First-principles data

A zirconium vacancy defect in 1T-ZrS<sub>2</sub> (growth conditions most conducive to defect formation) was studied in r²SCAN+rVV10 with HSE06 band edges (remark: further charges may be stable), where its energy of formation for net charge -4 with the electron chemical potential at the VBM equals 8.45 eV.
An oxygen vacancy defect in Mg<sub>3</sub>ZnO<sub>4</sub> [No. 8] (2a (0.3, 0, 0.3)) was studied in r²SCAN with HSE06 band edges (remark: further charges may be stable), where its charge-state transition level (+2/+1) referenced to the VBM equals 2.20 eV, its charge-state transition level (+2/+1) under the CBM equals 2.12 eV, its charge-state transition level (+1/0) referenced to the VBM equals 2.31 eV and its donor ionization energy (+1/0) equals 2.01 eV.
A native nitrogen interstitial in cubic AlN [No. 216] (growth conditions most conducive to defect formation) was studied in r²SCAN with HSE06 band edges (remark: further charges may be stable), where its energy of formation for net charge +3 with the electron chemical potential at the VBM equals 2.79 eV, its energy of formation for net charge +2 with the electron chemical potential at the VBM equals 2.82 eV, its energy of formation for net charge +1 with the electron chemical potential at the VBM equals 3.52 eV, its energy of formation for net charge 0 with the electron chemical potential at the VBM equals 5.96 eV and its energy of formation for net charge -1 with the electron chemical potential at the VBM equals 9.14 eV.
Within r²SCAN+U, a (100)-oriented ZnFeF<sub>4</sub> surface [No. 65] (F-terminated, with ZnFeF<sub>2</sub> beneath) is found to have an energy of filled surface states above the top of the valence band of 0.76 eV, an E<sub>CBM</sub> − E<sub>SS</sub> (lowest unoccupied surface state) of 0.14 eV and an isotropic part of the surface stress tensor (positive for tension) of 0.6 N/m.
Within DFT-r2SCAN, Mo and Sr on each other's sites in scheelite-type SrMoO4 [I41/a] (charge: 0) (remark: ends as another defect, in which an exchanged atom lies far from the site that it was given) is found to have a defect formation energy E<sub>form</sub> of a closely spaced antisite pair of 6.39 eV.
a (10-11)-oriented TaCo<sub>3</sub> surface [No. 166] (terminated by half a layer of Co, with 2 Co and Co beneath) was studied in DFT-r2SCAN, where its isotropic part of the surface stress tensor (positive for tension) equals 2.1 N/m.
Within DFT-r2SCAN, a (010)-oriented D0a Cu<sub>3</sub>Al surface (CuAl-terminated, with 2 Cu beneath and, on the other side, terminated by 2 Cu, with CuAl beneath) is found to have a surface energy γ̄ (mean of top and bottom surfaces) of 1.77 J m⁻² and a directionally averaged mean tensile surface stress f of 2.0 N/m.
The (001) surface of La2BiO2 [I4/mmm] (ending in half a plane of Bi over La) was studied in DFT-r2SCAN, where its surface energy equals 1.0 J m⁻².